Within DFT-PBEsol, orthorhombic SnGe4C in Imm2 (under 3 GPa pressure) is found to have a lowest q = 0 optical phonon frequency ν_opt (minus sign if imaginary) of 45.82 cm-1.
orthorhombic chromium monoboride ([100], [010] shear strain component = +3.6%) was studied in DFT-PBEsol, where its lowest q = 0 optical phonon frequency ν_opt (minus sign if imaginary) equals 284.3 cm-1.
Within SG4, AlB2 in P6/mmm (-1.2% uniaxial strain along [11-20]) is found to have a lowest q = 0 optical phonon frequency ν_opt (minus sign if imaginary) of 308.5 cm-1.
Within DFT-r2SCAN, Ta5V in Cmmm (+0.75% biaxial strain in the (010) plane) is found to have a lowest q = 0 optical phonon frequency ν_opt (minus sign if imaginary) of 78.68 cm-1.
Pb3SnSe3Te in R3m was studied in DFT (LDA), where its lowest q = 0 optical phonon frequency ν_opt (minus sign if imaginary) equals 32.62 cm-1.
orthorhombic V5Fe in Cmmm was studied in DFT-r2SCAN, where its lowest q = 0 optical phonon frequency ν_opt (minus sign if imaginary) equals 217.7 cm-1.
Within DFT-PBEsol, trigonal Ir3Si2 in P-3m1 is found to have a lowest q = 0 optical phonon frequency ν_opt (minus sign if imaginary) of 139.9 cm-1, a phonon-limited basal-plane resistivity at room temperature of 3.570 μΩ cm, a c-axis ρ_e-ph at room temperature of 5.139 μΩ cm, an electron-phonon coupling strength λ of 0.165 and an electron mean free path λ (300 K) of 34.29 nm.
Within DFT-PBEsol, spinel nickel germanate (-1% isotropic strain within the (001) plane) is found to have a lowest q = 0 optical phonon frequency ν_opt (minus sign if imaginary) of 160.9 cm-1.
Within DFT-HSE06, tetragonal LiCd2GaO4 in I-42m (in the LiZn2GaO4 lattice) is found to have a lowest q = 0 optical phonon frequency ν_opt (minus sign if imaginary) of 111.0 cm-1.
Within DFT-PBEsol, RbKBr2F2 in Cmcm (+3% biaxial strain in the (100) plane, other dimensions held) is found to have a lowest q = 0 optical phonon frequency ν_opt (minus sign if imaginary) of 33.92 cm-1, a direction-averaged optical dielectric constant of 2.749 and a long-wavelength index of refraction (isotropic average) of 1.658.
chalcopyrite CdGeP2 in I-42d (+0.5% biaxial strain in the (001) plane) was studied in DFT-HSE06, where its lowest q = 0 optical phonon frequency ν_opt (minus sign if imaginary) equals 67.13 cm-1.
CrTiSi3C5 in P3m1 was studied in PET-OMat-S (machine-learned potential), where its lowest q = 0 optical phonon frequency ν_opt (minus sign if imaginary) equals 94.44 cm-1.